GaSb (110) surface, otherwise clean, reaction H2(g) + Cl* → H* + HCl(g) (exchange with a surface group; the molecule's H atom bonds to the surface group's Cl atom, and the rest of the molecule stays on the surface) at a surface Ga atom, H on an adjacent Sb, 1.58 nm² surface cell
functional: r²SCAN+rVV10
Bader net atomic charge on the reacting Cl atom, transition state: -0.46 e

(110) surface of GaP, otherwise clean, reaction H2(g) + CH3* → H* + CH4(g) (exchange with a surface group; the molecule's H atom bonds to the surface group's C atom, and the rest of the molecule stays on the surface) at a surface Ga atom, H on an adjacent P atom, 1.25 nm² surface cell
functional: r²SCAN+rVV10
remark: its k-points omit Γ, so the gap may be too wide
vacuum-aligned highest occupied eigenvalue of the initial slab: -5.62 eV
vacuum-aligned lowest empty level of the slab before the surface reaction: -3.71 eV
vacuum-aligned highest occupied eigenvalue of the slab in the final state without any gas-phase product: -5.75 eV

extra Mo atom in amorphous sp²-bonded BN, lowest-energy site per supercell, averaged over supercells
functional: PBEsol on r²SCAN geometries
remark: not checked against measurements; the glass is a bond-switching model; an electronic state is unsure; this method may prefer other sites
(0/+1) level relative to the valence band maximum: 1.02 eV

amorphous In-Ga oxide (In:Ga = 3:1), O atom (bonded to 1 In and 2 Ga; 3.85 Å from the defect) at an O vacancy (charge 0; the missing O was bonded to 3 In and 1 Ga; nearest metals Ga at 1.6 Å, In at 2.0 Å, In at 2.3 Å, In at 2.7 Å and Ga at 3.4 Å)
functional: DFT (r2SCAN)
remark: such values missed their lab check; a learned potential made the glass; it may ionize in a larger cell
electric quadrupole coupling constant C_Q of the O-17 nucleus: 4.43 MHz
quadrupole asymmetry parameter η: 0.71

luzonite Ga<sub>0.75</sub>Al<sub>0.25</sub>As in No. 215, substitutional N impurity at the As site (N<sub>As</sub>), chemically ordered alloy, elemental reservoirs (Δμ<sub>i</sub> = 0 for all species)
functional: rev-vdW-DF2 with HSE06 band edges
remark: not checked against measurements
defect formation energy with E<sub>F</sub> halfway between the VBM and CBM: 0.51 eV
thermodynamically stable charge state at E<sub>F</sub> = E<sub>VBM</sub> + E<sub>g</sub>/2: 0.00 e

amorphous In-Ga-Zn oxide (In:Ga:Zn = 1:1:2), Zn atom (bonded to 4 O; 2.43 Å from the defect) at interstitial H (charge -1; as a hydroxyl; nearest metals Ga at 2.3 Å, Zn at 2.4 Å, In at 3.0 Å, Ga at 3.1 Å and In at 3.1 Å)
functional: HSE06 on r²SCAN geometries
remark: such values missed their lab check; a learned potential made the glass; it may ionize in a larger cell; metals trap two of the electrons, and in HSE06 such forms are almost never as stable as charge +1
electric quadrupole interaction constant C_Q(⁶⁷Zn): 11.6 MHz

La<sub>2</sub>O<sub>3</sub>(0001) (hexagonal phase, clean surface), surface O atom (bonded to 3 La, and to B of the adsorbate; 0.1 Å above the adsorbate-free surface's top heavy atom) beside reacted B2H6 (rearranged), adsorbate coverage of 0.83 per nm²
functional: r²SCAN+rVV10
remark: other products may be lower
minimum O–La bond length: 2.43 Å
distance from O to its farthest bonded La neighbor: 2.48 Å
bond length between surface O and adsorbate B: 1.43 Å

the intermediate in the aqueous cleavage of the Si-O bond of SiH2(GeH3)-OH (a cluster model of SiGe) by OH⁻, 3 further explicit waters, etchant at 1 mol/L, associative path; at this point: adduct
functional: B3LYP-D4/C-PCM
interatomic distance r(Si-O) for the bond to the departing group: 1.696 Å

interstitial O in amorphous InGaZnO4 (cooled at 270 K/ps), at a site where it rests at charge 0 as a peroxide ion, with O bonded to Zn at 1.94 Å, Zn at 1.98 Å, and O bonded to Zn at 1.93 Å, In at 2.15 Å, Fermi level at the conduction band minimum, against ½O2
functional: DD-PBE0
remark: a learned potential made the glass; not checked against measurements, and a related check on crystals missed; one site in one model; includes a lasting rearrangement of the glass
formation energy in charge state -2: -1.44 eV

CuAu-ordered GaAlAs2 in P-4m2, vanadium (V, which isn't a vacancy) on Ga's site, an ordered alloy
functional: r²SCAN with HSE06 band edges
remark: less sure for a partly filled d or f shell; this method missed its lab check
(-1/0) level relative to the valence band maximum: 1.57 eV
(-1/0) level's depth below the conduction band minimum: 0.27 eV

reactant complex of the gas-phase reaction HfCp2Cl2 + cyclo[OSiH2OSiH2OSiH2] → Hf(OSiH2OSiH2OSiH2(cyclo[CHCHCHCHCH]))CpCl2, singlet; second reactant: a molecular model of a siloxane ring of three Si; surface modeled: silica
functional: r²SCAN-D4//ωB97X-D3(BJ)
remark: not checked against measurements
enthalpy relative to the separated reactants at 298 K: -21.5 kJ mol⁻¹

reaction 5/2 Al(C2H5)3(g) + 1/2 [RuF5]2(g) → Ru(s) + 5/2 Al(C2H5)2F(g) + 5/2 C2H4(g) + 5/2 HF(g)
functional: rev-vdW-DF2
remark: this method missed its lab check, putting depositions too far uphill
electronic contribution to the reaction energy: -4.82 eV
reaction Gibbs energy at 200 °C with all gaseous species at partial pressures of 1 bar: -8.16 eV
reaction Gibbs energy at 300 °C with all gaseous species at partial pressures of 1 bar: -8.82 eV
reaction Gibbs energy at 400 °C with all gaseous species at partial pressures of 1 bar: -9.46 eV

tetragonal GeO<sub>2</sub>, As–F defect pair (As<sub>Ge</sub>–F<sub>O</sub>), charge +1, spin 1/2, about Cs symmetry, nucleus: Ge with 6 O at 1.84 to 1.93 Å, 2.84 Å from the atom with the most spin
functional: DD-PBE0 on HSE06 geometries
remark: this charge is never the stable one; the isotropic part lacks core polarization
⁷³Ge isotropic HF parameter a: -14.6 MHz
⁷³Ge dipolar hyperfine constant T (A∥ = a<sub>iso</sub> + 2T): -0.14 MHz

Ti(CH<sub>2</sub>) on the Si/Ti-terminated (0001) surface of Ti<sub>5</sub>Si<sub>3</sub>
functional: r²SCAN+rVV10//rev-vdW-DF2
remark: the same calculation in rev-vdW-DF2 missed its lab check; run without spin, with rev-vdW-DF2's change with spin added; the program warned about an electronic state
ΔE<sub>f</sub> (vs. Ti(s), CH<sub>4</sub>(g), H<sub>2</sub>(g)): 0.25 eV

N diffusion into the Al-terminated Al<sub>3</sub>Ti(110) surface, starting at the energetically preferred surface site and ending at the preferred site in the first 2.15 Å below the surface, 1.4 N atoms/nm²
functional: RPBE on rescaled rev-vdW-DF2 geometries
remark: not checked against measurements
overall activation energy (no ZPE): 1.13 eV

Mo in No. 229, ordered alloy with Ir on 1 of 16 Mo sites, neutral Mo<sub>15</sub>Ir supercell, space group Pm-3m, uniaxial tension along [100], transverse stresses relaxed
functional: DFT (r2SCAN)
strain energy at 12.5% tensile strain: 193.3 meV per atom
strain energy at 13.8% tensile strain: 221.3 meV per atom
strain energy at 15% tensile strain: 247.6 meV per atom

amorphous Ga-Zn oxide (Ga:Zn = 5:1), O atom (neighbours Ga at 1.84 Å (which has 4 O), Ga at 1.87 Å (4 O), Ga at 1.88 Å (5 O); 1.93 Å from the defect) at an O vacancy (charge +2; the missing O was bonded to 3 Ga; nearest metals Ga at 2.0 Å, Ga at 2.1 Å, Ga at 2.7 Å, Ga at 2.9 Å and Ga at 3.3 Å)
functional: DFT (r2SCAN)
remark: not checked against measurements; a learned potential made the glass; includes a lasting rearrangement of the glass; without the cell's charged background, about 0.2 eV higher per unit of positive charge; with the core hole its sign may differ
initial-state O 1s core-level shift (CLS) from the mean O binding energy in the defect-free film: 0.44 eV
O 1s binding energy shift in the initial-state approximation, relative to the same atom without the defect: 0.60 eV

Tb-doped polar orthorhombic ZrO<sub>2</sub> (Pca2₁) with Tb on 6.25% of cation sites and charge-compensating vacancies on 1.56% of O sites, zero external stress, one special quasi-random Zr<sub>30</sub>Tb<sub>2</sub>O<sub>63</sub> cell, domain-wall-free switching with interchange of the spacer and polar layers
functional: DFT (PBEsol)
remark: not checked against measurements
polarization reversal barrier: 20.8 meV per formula unit
ΔE(reversed − initial), same dopant site occupancy: 6.9 meV per formula unit
½ΔP on switching, c-axis component: 48.6 μC/cm2

adsorbate-free Au(111) surface, ordered monolayer of the amine C6H7N (R-NH2 → RNH2*, R = phenyl), surface density 4.58 molecules per nm², 2 in each cell
functional: rev-vdW-DF2
remark: this kind of calculation missed its lab check; without the herringbone reconstruction; no molecule is bonded to the surface
molecular layer thickness, taken as the vertical distance from the uncoated surface's top atom to the layer's top atom, H not counted: 6.7 Å

amorphous In-Zn oxide (In:Zn = 1:5), metal with the most spin at an O vacancy holding one H (charge 0; with one electron trapped on metals)
functional: HSE06 on r²SCAN geometries
remark: not checked against measurements; a learned potential made the glass; this method's Ga and In couplings were 30 to 70% too small in two measured radicals; the isotropic part lacks core polarization; such forms are almost never the stable ones; most sites may ionize in a larger cell; some sites aren't minima in HSE06; some sites have a separate and much higher structure than the next lower charge's
isotropic part of the ¹¹⁵In hyperfine tensor, mean over 6 sites where that is In: 3426 MHz
Fermi-contact term of the ¹¹⁵In hyperfine interaction (lowest value among 6 sites where that atom is In): 1189 MHz
isotropic ¹¹⁵In HFCC (maximum over 6 sites with In as that atom): 6745 MHz
site-to-site 1σ variation in the isotropic hyperfine coupling of ¹¹⁵In over the 6 sites where that is In: 1965 MHz

SiH<sub>2</sub>CH<sub>3</sub> on Si-terminated Mo<sub>3</sub>Si(110) with 8.9 preadsorbed Si atoms per nm², slab area 1.35 × 10⁻¹⁴ cm² per cell
functional: rev-vdW-DF2
remark: this method missed its lab check on clean surfaces
ΔE<sub>f</sub> (vs. CH<sub>4</sub>(g), SiH<sub>4</sub>(g), H<sub>2</sub>(g)): -0.62 eV
adsorption energy penalty vs. the clean surface (positive = weaker binding): 0.46 eV

clean rutile SnO<sub>2</sub>(110), ordered monolayer of the thiol C6H6S (R-SH → RS* + H*, R = phenyl, H* on a surface anion), surface density 4.66 molecules per nm², 2 in each cell
functional: rev-vdW-DF2
remark: this kind of calculation missed its lab check; sensitive to the slab's thickness
molecular layer thickness, taken as the vertical distance from the uncoated surface's top atom to the layer's top atom, H not counted: 4.9 Å

C<sub>2</sub>H<sub>6</sub>(ads) → 2 CH<sub>3</sub>(ads) on NiAl(100) with Al termination
functional: r²SCAN+rVV10//rev-vdW-DF2
remark: the same calculation in rev-vdW-DF2 missed its lab check
activation energy from the adsorbed reactant: 2.03 eV
apparent activation barrier, referenced to the gas-phase reactant: 1.85 eV

baddeleyite-type HfO<sub>2</sub>, Sc–W defect pair (Sc<sub>Hf</sub>–W<sub>Hf</sub>), charge 0, spin 1/2, about C1 symmetry, nucleus: W with 7 O at 1.90 to 2.22 Å, part of the defect and with the most spin
functional: hybrid DFT (HSE06)
remark: transition-metal guests' couplings missed their lab check; much of the isotropic part may be the PAW potential's error; the PAW potential made test molecules' isotropic parts too large; the orbital term is left out, and may be large; the isotropic part lacks core polarization; in a test radical the isotropic part was over 25% off the all-electron value
tungsten-183 principal hyperfine parameter of least magnitude: -103 MHz
¹⁸³W hyperfine tensor principal value of intermediate magnitude: -183 MHz
largest-magnitude ¹⁸³W HFC principal component: -233 MHz

SiH<sub>3</sub>Cl adsorbed on the Si-terminated (011) surface of MnP-type RhSi (axes b < a < c) with 15.2 F per nm² adsorbed beforehand, slab area 1.58 × 10⁻¹⁴ cm² per cell
functional: rev-vdW-DF2
remark: this method missed its lab check on clean surfaces; the surface itself rearranges; the layer rearranges into a lower form than its reference; an adsorbed state may be short-lived; the layer has a lower arrangement that the search missed; may include a further rebuilding of the surface; the layer is metastable
ΔE<sub>ads</sub> (negative for stable adsorption): -0.26 eV

surface reaction CH<sub>2</sub>CHCH<sub>2</sub>(ads) → CH<sub>2</sub>CHCH(ads) + H(ads) on IrAl(110) (Al/Ir termination, Al precoverage 3.9 nm⁻²), slab area 1.02 × 10⁻¹⁴ cm² per cell
functional: optB88-vdW//rev-vdW-DF2
remark: not checked against measurements
reaction energy relative to isolated adsorbed species, without coadsorbate interactions: -0.29 eV

diamond-cubic Ge in No. 227, In–vacancy pair (In<sub>Ge</sub>–V<sub>Ge</sub>), at the measured lattice, charge -2, spin 1/2, about C2h symmetry, nucleus: Ge with 3 Ge at 2.46 to 2.49 Å and 1 In at 2.83 Å, 3.74 Å from the atom with the most spin, mean of 2 alike
functional: hybrid DFT (HSE06)
remark: probably depends on the cell's size; sensitive to the k-mesh; rough, as it's sensitive to the k-mesh; the isotropic part lacks core polarization
smallest-magnitude principal value of the ⁷³Ge hyperfine tensor: 9.27 MHz
⁷³Ge hyperfine principal value A<sub>2</sub> (ordered by magnitude): 9.34 MHz
largest-magnitude principal value of the ⁷³Ge hyperfine tensor: 9.77 MHz

non-crystalline In-Zn oxide of metal composition In:Zn = 1:2, O atom (of those within 4 Å) whose 1s level changes most at an O vacancy holding two H (charge 0)
functional: LAK on r²SCAN geometries
remark: such values missed their lab check; a learned potential made the glass; some sites include a lasting rearrangement of the glass
¹⁷O NMR quadrupolar coupling magnitude abs(C_Q), averaged over 8 sites: 3.42 MHz
lower end of the range of ¹⁷O C_Q magnitudes across 8 sites: 1.60 MHz
highest absolute value of C_Q(¹⁷O) across 8 sites: 5.36 MHz
SD (1σ) of abs(C_Q) for ¹⁷O over 8 sites: 1.15 MHz
mean magnitude of the ¹⁷O quadrupolar coupling constant C_Q over the 3 sites coordinated by 2 In and 1 Zn: 4.03 MHz
mean magnitude of the ¹⁷O quadrupolar coupling constant C_Q over the 3 sites coordinated by 2 In and 2 Zn: 2.66 MHz

layered hexagonal (held flat) AlN with Mg on 16.7% of the cation sites and Zr on 16.7% of the cation sites, clamped to the wurtzite phase's (0001) plane at 0% biaxial strain, one quasi-random Al32Mg8Zr8N48 cell
functional: DFT (r2SCAN)
remark: not checked against measurements
lattice parameter a: 3.247 Å
lattice constant c: 4.561 Å

alpha-Al<sub>2</sub>O<sub>3</sub>, Hf–Zr defect pair (Hf<sub>Al</sub>–Zr<sub>Al</sub>), charge +1, spin 1/2, about C3 symmetry, nucleus: Al with 6 O at 1.81 to 2.01 Å, 3.65 Å from the atom with the most spin, mean of 3 alike
functional: hybrid DFT (HSE06)
remark: the isotropic part lacks core polarization
smallest-magnitude principal value of the ²⁷Al hyperfine tensor: 2.73 MHz
²⁷Al principal hyperfine constant A<sub>ii</sub> (middle in magnitude): 2.88 MHz
²⁷Al principal hyperfine constant A<sub>ii</sub> (largest in magnitude): 3.94 MHz

O dangling bond (backed by one Si) with added H near the interface of amorphous SiO2 on monolayer MoS2, at a depth of 1.1 Å in amorphous SiO<sub>2</sub> from interface 1
functional: HSE06+D3(BJ)
remark: one site in one model
total spin magnetic moment (q = 0): 0.00 μB

reaction Rh(EtCp)(cod)* → Rh(cod)* + (EtCp)* on Rh(100), cod: 1,5-cyclooctadiene
functional: RPBE//rev-vdW-DF2
remark: an adsorbed state has a lower form, perhaps behind a barrier; only an estimate, as no saddle converged; the reactant is unbound in this method, so this means little
activation energy from the adsorbed reactant: 0.70 eV